* MgZnSe2 in P-4m2, Sn dopant on a Mg site, atomically ordered alloy, each species in equilibrium with its pure elemental phase: hybrid DFT (HSE06) (remark: not checked against measurements) defect formation energy at mid-gap 3.04 eV, lowest-formation-energy charge state at midgap 2 e, formation energy at the VBM for charge state +2 0.10 eV, formation energy at the VBM for charge state +1 1.60 eV, formation energy at the VBM for charge state 0 3.40 eV